Task: estimate the PBEsol on HSE06 geometries result for a manganese interstitial in diamond-cubic Ge (#227) (at the measured lattice, charge +2, spin 5/2, about Td symmetry, nucleus: Ge with 4 Ge at 2.45 to 2.53 Å and 1 Mn at 2.88 Å, 2.88 Å from the atom with the most spin, mean of 6 alike) (remark: the isotropic part lacks core polarization).
Answer: isotropic ⁷³Ge hyperfine coupling a -2.39 MHz and axial ⁷³Ge hyperfine coupling b (A∥ = a + 2b) -0.52 MHz

Q: What does r²SCAN on HSE06 geometries give for Al on Ge's site next to Al on Ge's site in alpha-quartz GeO2 (P3121) (charge -1, spin 1/2, about C1 symmetry, nucleus: Ge with 4 O at 1.71 to 1.76 Å, 3.97 Å from the atom with the most spin) (remark: the isotropic part lacks core polarization)?
A: The isotropic ⁷³Ge hyperfine coupling a is 2.49 MHz and the axial ⁷³Ge hyperfine coupling b (A∥ = a + 2b) is -0.08 MHz.

Q: What does PBEsol on HSE06 geometries give for interstitial vanadium (V, which isn't a vacancy) in zinc-blende SiGe (F-43m) (an ordered alloy, charge +1, spin 2, about Td symmetry, nucleus: Ge with 4 Si at 2.40 to 2.46 Å and 1 V at 2.81 Å, 2.81 Å from the atom with the most spin, mean of 6 alike) (remark: the ground state is unsure; not a gapped ground state in this method; the isotropic part lacks core polarization)?
A: The isotropic ⁷³Ge hyperfine coupling a is 0.48 MHz and the axial ⁷³Ge hyperfine coupling b (A∥ = a + 2b) is -1.03 MHz.